Co$_{4}$InSe$_{8}$ (space group I-4m2, #119), P substitutional on Se (PSe) (3-fold site), 1 out of 16; HSE06; substitution energy: 0.41 eV
CuGa3As2Te2 (space group P-4m2), S substituting for As, 1 in 8; HSE06 (remark: doubtful: it includes the strain energy of another functional's geometry); substitution energy: 0.80 eV
rhombohedral Mn2SiY (space group R3m); MACE-MPA-0 (machine-learned potential) (remark: without LO-TO splitting); highest zone-center phonon: 338 cm-1
V6MnRu (space group Amm2), neutral V-on-Mn antisite, 32-atom cell; PBEsol; density of states within about 0.4 eV of the Fermi level: 0.933 states/eV per atom
natisite-type Na$_{2}$TiGeO$_{5}$, neutral Ti vacancy (VTi), 36-atom simulation cell; r2SCAN (remark: doubtful: differences from other cells or methods may come from unequal k-meshes, smearings or other settings); largest spin moment on one atom: 1.444 μB
NbGe (space group P2$_{1}$3, #198); HSE06; density of states within about 0.2 eV of the Fermi level: 0.315 states/eV per atom
zinc-blende ZnSe, boron substitutional on zinc, 1 in 16; PBEsol; substitution energy: 3.44 eV
CoPtCu (100) surface (space group I4mm, #107), 10.6 Å slab; PBEsol; magnetic moment: 0.70 μB/atom
Al$_{3}$PAsSb (space group P1, #1); r2SCAN; lattice constant a: 4.083 Å; lattice constant b: 7.089 Å; lattice constant c: 10.81 Å
Nb$_{2}$AsP (space group Cm, #8); r2SCAN; volume: 16.7 Å³/atom
Nb$_{3}$W (0001) surface (space group R-3m, #166), 4.6 Å slab; r2SCAN+SOC (remark: doubtful: it includes the strain energy of another functional's geometry); surface energy: 2.82 J/m2
Zr$_{3}$VTe$_{8}$ (space group R-3m, #166), As substitutional on Te ($\mathrm{As_{Te}}$) (next to 1 V and 2 Zr), 1 out of 16; r2SCAN+D3(BJ) (remark: doubtful: it includes the strain energy of another functional's geometry); substitution energy: 1.02 eV
MnNb$_{2}$S$_{6}$ (space group C2/m, #12), ultrathin sheet, 1-layer; r2SCAN+rVV10 (remark: not the ground state); calculated band gap: 0.00 eV
Pd8Zn2Se (space group P4/mmm); HSEsol; density of states within about 0.4 eV of the Fermi level: 0.407 states/eV per atom
RuCo2PtAl4, (11-20) film, about 8 Å thick ({110} on the underlying cubic axes), with Si for the outermost Al; GAM; calculated band gap: 0.00 eV
LaSi$_{2}$TaO$_{8}$ (space group I-4, #82), neutral Si interstitial ($\mathrm{Si_{i}}$), 24-atom simulation cell; r2SCAN+rVV10; calculated widest gap near the Fermi level: 1.515 eV; calculated gap between filled and empty levels: 1.061 eV
Hf$_{3}$Si$_{2}$, (101)-cut slab, about 8 Å thick, with titanium in place of the outermost hafnium; PBEsol; density of states within about 0.2 eV of the Fermi level: 0.870 states/eV per atom
TiCu$_{3}$AgAl (space group Amm2, #38); PET-MAD-S 1.6 (machine-learned potential); shear modulus (Hill average): 43.80 GPa; Young's modulus (Hill average): 118.0 GPa; highest zone-centre vibration of the computed cell: 309.6 cm⁻¹; energy of mixing from TiCu4Al and TiAg4Al in the Cmmm structure: 47.96 meV/atom; Poisson's ratio (Hill average): 0.347; longitudinal speed of sound in a polycrystal: 4.976 km/s
CaAu2GaGe (space group P4/nmm), neutral Au-on-Ca antisite, 30-atom cell, from the pure elements; PBEsol; formation energy: 3.44 eV
BaMg$_{5}$Pt$_{2}$ (010) surface (space group Immm, #71), 12.2 Å slab; r2SCAN; mean distance to the nearest neighbour: 2.753 Å; distance between the film's outermost nuclei: 10.92 Å; shortest distance between two atoms: 2.568 Å
reidite (zirconium silicate), As substitutional on O (AsO), 1 out of 16; HSE06; substitution energy: 9.32 eV
Bi$_{2}$O$_{2}$ClBr (space group P4mm, #99), Hf substitutional on Bi (HfBi) (site 2 of 2), 1 out of 8; LDA (remark: doubtful); net spin moment of the cell: 0.002 μB; largest spin moment on one atom: 0.000 μB
Ta$_{4}$NbW$_{5}$ (space group Cmmm, #65); r2SCAN+SOC; density of states within about 0.4 eV of the Fermi level: 0.701 states/eV per atom
Zr$_{2}$Co$_{3}$Al (10-10) surface (space group P6$_{3}$/mmc, #194), 4.4 Å slab; EAM (force field); surface energy: 2.23 J/m2